DFT results

formula & space group & method & result \\
\hline
Ti$_2$SbS & R3m & optB86b-vdW & density of states N(E) averaged over approximately E$_F$ ± 0.2 eV 0.695 states/eV per atom; average v$_F$ 3.643 10⁵ m/s \\
Ta10NiIr & P-1 & PET-OMat-S (machine-learned potential) & E$_f$ -0.16 eV per atom \\